First-principles data

Q: What does r²SCAN give for Ti4C3O [Cmmm, no. 65]?
A: The unit cell dimension a is 6.122 Å, the b-axis lattice constant is 8.617 Å, the lattice parameter c is 3.038 Å, the calculated density is 5.045 g/cm^3 and the mean NN distance is 2.133 Å.

Task: estimate the PBEsol result for ZrCoZn [Cmcm] (remark: without LO-TO splitting).
Answer: top zone-centre optical mode 261 1/cm

Task: estimate the PET-OMat-S (machine-learned potential) result for SrAgBi [I4_1md, no. 109].
Answer: lowest Γ-point phonon frequency excluding acoustic modes (imaginary reported as negative) 26.11 1/cm

Task: estimate the r²SCAN result for KBe2BO3F2 [R32] (-1.5% biaxial strain in the (10-10) plane).
Answer: lattice parameter c 18.25 Å, calculated density 2.500 g/cm^3, mean NN distance 1.582 Å, shortest center-to-vertex distance in the F coordination polyhedron 1.518 Å, maximum first-shell bond length around fluorine 1.518 Å and strain perpendicular to the (10-10) plane 0.577 %
When unstrained KBe2BO3F2 (R32) is measured, a = 4.427, c = 18.744 Å and the density is 2.4 g/cm³ (single crystal).